With PBEsol, we obtain for Sc3SiO in P4/mbm a density of states N(E) averaged over approximately E$_F$ ± 0.4 eV of 0.637 states/eV per atom, a polycrystalline shear modulus in the Voigt-Reuss-Hill approximation of 68.73 GPa, an E$_{Hill}$ of 173.2 GPa, a C$_{11}$ of 236.0 GPa, a C$_{12}$ of 63.64 GPa and a C$_{13}$ of 73.58 GPa.